Simulation summary

Task: estimate the r2SCAN+rVV10 result for trigonal ordered SnS0.6Se1.4 in P3m1, no. 156 (ε_biax = +3% in the (0001) plane).
Answer: computed electronic band gap 0.80 eV

In the lab, unstrained GaN (wurtzite, P63mc) shows a band gap of 3.39 eV (298 K).
Task: estimate the HSE06@PBE result for wurtzite gallium nitride in P63mc, no. 186 (ε_biax = -1.5% in the (0001) plane).
Answer: computed electronic band gap 3.30 eV

Task: estimate the GW (G0W0@PBE) result for tetragonal ordered AlP0.75As0.25 in I-42m, no. 121 (remark: doubtful: the step to a band edge, which was taken from another method's bands, may not hold here).
Answer: computed electronic band gap 2.15 eV

Task: estimate the DFT-PBEsol result for hexagonal VAl in P-6m2, no. 187 (+4.5% (0001) biaxial strain, out-of-plane dimension fixed).
Answer: computed electronic band gap 0.00 eV

Measurements on ZnTe (F-43m) find a band gap of 2.26 eV (298 K).
Task: estimate the GW (G0W0@PBE) result for hexagonal zinc telluride in P6222, no. 180.
Answer: computed electronic band gap 0.85 eV

Task: estimate the DFT-HSE06 result for orthorhombic ordered Hf0.75Ti0.25O2 in C222, no. 21.
Answer: computed electronic band gap 4.67 eV

Task: estimate the DFT-r2SCAN result for tetragonal CdPbS2 in P4/mmm, no. 123 (under 6 GPa).
Answer: computed electronic band gap 0.00 eV

Q: What does HSE06@PBE give for hexagonal WSeTe in P63mc, no. 186?
A: The computed electronic band gap is 1.21 eV.

Q: What does AM05 give for hexagonal V2SeP in P-6m2, no. 187?
A: The computed electronic band gap is 0.00 eV.

When MgTiO3 (R-3) is measured, the band gap is 3.7 eV (298 K).
Task: estimate the PBE0 result for MgTiO3 in R3m.
Answer: computed electronic band gap 4.43 eV

Experimentally, unstrained SiC (8H, P63mc) has a band gap of 2.86 eV (indirect, exciton gap).
Q: What does r2SCAN+D3(BJ) give for 8H-silicon carbide (-1.5% uniaxial deformation along [0001])?
A: The computed electronic band gap is 2.04 eV.

Q: What does DFT-PBE give for tetragonal ordered Sr0.5Ca0.5RuO3 in P4/mmm, no. 123?
A: The computed electronic band gap is 0.00 eV.